According to a mean-field microkinetic model on RPBE//rev-vdW-DF2 (worse than guessing on published processes), CH$_{3}$OH-based thermal ALD of rhodium from [Rh(η⁵-C5H5)(1,5-COD)] on Rh(100) (doses: 10 Pa for 2 s then 100 Pa for 10 s, with 5 s purges, cod: 1,5-cyclooctadiene) (remark: this model missed its lab check; the model has no sink for the precursor's carbon, so any that stays limits growth; no growth of Rh; that may be false, as this functional puts deposition too far uphill) has a net areal density of Rh atoms added per cycle at 100 °C of 0.00 atoms/nm², a net areal density of Rh atoms added per cycle at 200 °C of 0.00 atoms/nm², a net areal density of Rh atoms added per cycle at 300 °C of 0.00 atoms/nm² and a net areal density of Rh atoms added per cycle at 400 °C of 0.00 atoms/nm².